Calculated properties

At the r2SCAN+rVV10 level, a surface O atom (bonded to H and Si, and to Nb of the adsorbate; donating an H bond to O; 0.2 Å below the adsorbate-free surface's top heavy atom) beside intact adsorbed NbCl5 on α-cristobalite SiO2(101) with 4.9 single silanols per nm² (coverage 0.61 per nm²) shows an internuclear distance of the oxygen-hydrogen bond of 0.99 Å, an internuclear distance of the oxygen-silicon bond of 1.68 Å, an O(surface)-Nb(adsorbate) bond distance of 2.31 Å and a r(H···O) as hydrogen-bond donor of 1.98 Å.